Simulation summary

Task: estimate the r2SCAN+rVV10 result for the etch step (*Si)GeH(OH)2 + HF(g) + H2O(g) → *SiH + GeHF(OH)2(g) + H2O(g) (HF breaking the last Ge-Si back bond, with H2O as the proton's relay) on Si(111):H (1 H per top Si) (1.15 nm² cell).
Answer: interatomic distance between the newly bonded Si and H atoms in the product 1.50 Å

Q: What does r2SCAN+rVV10 give for the etch step (*O)2SiF2 + H2(g) → (*O)SiHF2 + *OH (H2 breaking the Si-O back bond; once the site has reacted with 1 HF) on SiO$_{2}$ (amorphous, OH surface density 4.1/nm²) (at the Si that starts bonded to F at 1.57, F at 1.58, O at 1.60 and O at 1.61 Å, whose 1.61 Å bond breaks, 1.45 nm² cell) (remark: one patch of a glass that a learned potential made; one site of one small amorphous model; the surface is metastable, as it has a lower form)?
A: The interatomic distance between the newly bonded Si and H atoms in the product is 1.46 Å and the interatomic distance between the newly bonded O and H atoms in the product is 0.97 Å.

Q: What does r2SCAN+rVV10 give for the etch step (*Si)GeH3 → *SiH + GeH2(g) (GeH2 leaving; once the site has reacted with 2 H2) on Si0.5Ge0.5(100)-(2×1), with one H on each dimer atom (at the Ge that starts bonded to H at 1.53, H at 1.53, H at 1.54 and Si at 2.39 Å, whose 1.53 Å bond breaks, whose 2.39 Å bond breaks, 1.22 nm² cell) (remark: may include the relief of strain in an etched pit; one random arrangement of the alloy)?
A: The interatomic distance between the newly bonded Si and H atoms in the product is 1.49 Å.